Simulation summary

The $\mathrm{F_{N}}$ defect in HfZrN (#156) (1 in 9) was studied in HSE06, where its density of states within about 0.4 eV of the Fermi level equals 0.471 states/eV per atom.